First-principles data

- hydroxylated α-cristobalite SiO2(101) (single silanols, 4.9 OH/nm²), band of the Si-O stretch of O bonded to Mo and Si (mixed with the Mo-O stretch of O bonded to Mo and Si; one mode per cell) at the reacting site before the step O-MoOCl3* + H2S → O-MoOCl2(SH)* + HCl (earlier: MoOCl4 binds at O-H and loses Cl as HCl), 1.6 nm² surface cell: r2SCAN+rVV10 (remark: not checked against measurements) infrared band strength per cell for out-of-plane polarisation 440 km/mol
- Si(110) slab with H atoms on the remaining surface sites, band of the antisymmetric deformation of GeH3 bonded to Ge (2 modes per cell) at the reacting site after the step Ge2H6(g) → Ge2H5* + H* (at two bonded surface atoms (bare Si and bare Si)), 1.3 nm² surface cell: r2SCAN+rVV10 (remark: not checked against measurements; the product may have lower forms) infrared band strength per cell for out-of-plane polarisation 22 km/mol